At the r²SCAN level, FeLa$_2$O$_4$ [Fmmm] shows a density of 6.928 g/cc, an average nearest-neighbor distance of 2.146 Å, a length of lattice vector a of 5.433 Å, a length of lattice vector b of 5.435 Å, a lattice constant c of 12.91 Å and an average Fe-site bond length (4 nearest neighbors) of 1.921 Å. At the HSE06+D3 level, Ne (neon) [Im$\bar{3}$m] shows a density of 1.774 g/cc. Experimentally, Ne (solid, Fm-3m) has a density of 1444 kg/m³ (solid at melting point).